Calculations on SrCa3Ag4 (space group Pmm2) with DFT (PBEsol) yield a DOS within ~0.4 eV of E_F of 0.554 states/eV per atom.
Calculations on Pb substituting for Mg in MgRu2Al3 (space group P4/mmm) (1 in 9) with DFT (PBEsol) yield a DOS within ~0.4 eV of E_F of 0.277 states/eV per atom.
With r2SCAN+SOC, we obtain for Mg5La6Ag (space group Cmmm) a DOS within ~0.4 eV of E_F of 0.985 states/eV per atom.
Calculations on a neutral Zn monovacancy (site 2 of 4) in Zn8Pd4Y (space group C2/m, monoclinic) (cell size N_atoms = 26) with DFT (PBEsol) yield a DOS within ~0.4 eV of E_F of 0.435 states/eV per atom.
Calculations on Sc substituting for Zr (site 2 of 4) in Zr4V3N7 (space group R3m) (25% Sc) with HISS yield a DOS within ~0.4 eV of E_F of 0.298 states/eV per atom.
With HSE06 hybrid DFT, we obtain for GeSi6C (space group Pmm2, orthorhombic) a DOS within ~0.4 eV of E_F of 0.028 states/eV per atom.
Calculations on Bi incorporated on the Mg sublattice (11-fold site) in β′-Mg9Si5 (sublattice concentration 1/18) with MS-PBEl yield a DOS within ~0.4 eV of E_F of 0.164 states/eV per atom.
Calculations on Al incorporated on the Pd sublattice in Nb2PdS4Se2 (space group C2/m, monoclinic) (sublattice concentration 1/5) with TM yield a DOS within ~0.4 eV of E_F of 0.166 states/eV per atom.
With DFT (PBEsol), we obtain for CoNi2Sb (space group P4/mmm) a DOS within ~0.4 eV of E_F of 0.895 states/eV per atom.
With r2SCAN-L, we obtain for N substituting for O (next to 2 Ir and 1 W) in IrWO5 (space group Amm2) (1 in 20) a DOS within ~0.4 eV of E_F of 0.271 states/eV per atom.
Calculations on Zr incorporated on the Ca sublattice in In4Ni2MgCa (space group Amm2, orthorhombic) (sublattice concentration 1/4) with r2SCAN+rVV10 yield a DOS within ~0.4 eV of E_F of 0.421 states/eV per atom.
Calculations on Be incorporated on the Sn sublattice in Sn2Ir (space group Fm-3m, cubic) (Be doping level: 3.12%) with DFT-LDA yield a DOS within ~0.4 eV of E_F of 0.487 states/eV per atom.
With r2SCAN+SOC, we obtain for Hf3C2Sb (space group P63/mmc) a DOS within ~0.4 eV of E_F of 0.329 states/eV per atom.
Calculations on Ga4Ir2Sc (space group R-3m, rhombohedral) with DFT (PBEsol) yield a DOS within ~0.4 eV of E_F of 0.453 states/eV per atom.
With r2SCAN meta-GGA, we obtain for N substituting for B in Nb3B2 (space group P4/mbm) (1 in 12) a DOS within ~0.4 eV of E_F of 0.274 states/eV per atom.
Calculations on Sr2Ir2InSi (space group P4mm) with DFT-LDA yield a DOS within ~0.4 eV of E_F of 0.466 states/eV per atom.